First-principles data

At the DFT (PBEsol) level, a neutral Cu vacancy (site 3 of 5) in Cu5Pt (Cm, no. 8) (36-atom cell, Cu-rich) shows an E_form of 1.3 eV.
According to DFT (r2SCAN), a neutral Mg interstitial in IrMgRbCl6 (P312, no. 149) (27-atom cell, from the pure elements) has an E_form of -0.8 eV.
At the DFT (PBEsol) level, a neutral S vacancy (site 4 of 6) in HgCd4MgS6 (Cm, no. 8) (36-atom cell, from the pure elements) shows an E_form of 2.1 eV.
At the vdW-DF-cx level, a neutral O interstitial in IrWHf2O8 (Cmmm, no. 65) (24-atom cell, from the pure elements) (remark: doubtful: it includes the strain energy of another functional's geometry) shows an E_form of -1.6 eV.